N<sub>2</sub>O on unpassivated, bare Mo(110), 0.89 intact molecules per nm² by r2SCAN+rVV10 (remark: a lower site may have been missed; at best metastable, as a reacted form is lower in r2SCAN+rVV10) -> shortest bond from adsorbate N to surface Mo 2.08 Å, shortest bond from adsorbate O to surface Mo 2.02 Å, largest Δr(N–O) upon adsorption 0.278 Å, largest change in N–N bond distance upon adsorption 0.239 Å